Mg1 O4 Sr1 [C2, monoclinic] by DFT (PBEsol) (remark: without LO-TO splitting) => maximum zone-center phonon frequency (no LO-TO splitting) 866 cm⁻¹